Q: What does SevenNet-0 (machine-learned potential) give for AlO3Y (space group Imma)?
A: The G_H is 86.46 GPa, the Hill Young's modulus E_H is 223.9 GPa, the maximum zone-centre vibrational frequency of the computational cell is 734.7 cm⁻¹, the ν_VRH is 0.295, the polycrystalline longitudinal sound velocity is 7.551 km s⁻¹ and the transverse elastic wave velocity in the polycrystal is 4.072 km s⁻¹.
Measurements on AlO3Y (perovskite structure, Pnma) find a longitudinal speed of sound of 8.12 km/s (polycrystal) and a transverse speed of sound of 4.57 km/s (polycrystal).

Task: estimate the PBEsol result for Br4I2Rb2Se (space group C2/m).
Answer: volume per atom 34.7 Å³ per atom

Q: What does optB88-vdW give for Ta3Sn (space group Pm-3n) (-2.4% biaxial strain in the (001) plane)?
A: The density of states within about 0.2 eV of the Fermi energy is 1.102 states/eV per atom, the ΔE vs. the undeformed cell is 21.06 meV per atom and the average of the two in-plane principal stresses (tension taken as positive) is -8.459 GPa.

Q: What does GW (G₀W₀@r2SCAN) give for Cd5MgS2Te4 (space group P3m1) (at 6 GPa)?
A: The calculated smallest valence-to-conduction band gap at the same k-point is 1.260 eV.

Task: estimate the PBEsol result for In4O8Sn (space group C2/m).
Answer: K_0 61 GPa

Task: estimate the LDA result for Ba2Y2LiAg3 (space group I4mm) (-1.5% uniaxial strain along [001]).
Answer: density of states within about 0.2 eV of the Fermi energy 0.822 states/eV per atom, ΔE vs. the undeformed cell 0.812 meV per atom and uniaxial stress (tension positive) -0.739 GPa

Q: What does BEEF-vdW give for MoCuAl (space group Imma)?
A: The formation energy per atom is -0.16 eV atom⁻¹.

Q: What does PBEsol give for Ag2B2SSeTe2 (space group C2)?
A: The volume per atom is 19.9 Å³ per atom.

Task: estimate the r2SCAN result for Ag3Br2KLiN (space group R3m) (remark: doubtful: the cell and its end members may not have kept one structure).
Answer: mixing enthalpy with respect to R-3m KLi4NBr2 and R-3m KAg4NBr2 18.13 meV per atom

Task: estimate the MACE-MPA-0 (machine-learned potential) result for CsPbRbS4Th (space group P2/m).
Answer: formation energy per atom -1.41 eV atom⁻¹

Q: What does SevenNet-l3i5 (machine-learned potential) give for MgHg3S2Te2 (space group Pm) (-0.8% biaxial strain in the (001) plane)?
A: The ΔE vs. the undeformed cell is 0.674 meV per atom and the average of the two in-plane principal stresses (tension taken as positive) is -0.435 GPa.

Q: What does MACE-MPA-0 (machine-learned potential) give for Rh2O3(II)-type Ga2O3 (+1% biaxial strain in the (010) plane)?
A: The ΔE vs. the undeformed cell is 2.129 meV per atom and the average of the two in-plane principal stresses (tension taken as positive) is 3.449 GPa.